Calculated properties

low-density amorphous InGaZnO₄ (4.75 g/cm³), Ga atom (bonded to 4 O; 3.99 Å from the defect) at an O vacancy (charge +2; the missing O was bonded to 1 Ga and 2 Zn; nearest metals Ga at 2.5 Å, Zn at 2.8 Å, Zn at 2.9 Å, In at 3.0 Å and Ga at 3.7 Å); r2SCAN meta-GGA (remark: such values missed their lab check; a learned potential made the glass); ⁷¹Ga NMR quadrupolar coupling parameter C_Q 12.1 MHz; asymmetry parameter of the nuclear quadrupole interaction 0.69